Calculated properties

When Al_Ga with added F near the a-HfO₂/a-InGaZnO₄ interface (2.9 Å into the amorphous InGaZnO4 from interface 1) is calculated with HSE06 (remark: one site in one model; its depth differs with its charge; not checked against measurements), the binding energy relative to interstitial F 5.0 Å into amorphous InGaZnO₄, bound positive, Fermi level at the amorphous InGaZnO₄ conduction band edge is 0.35 eV.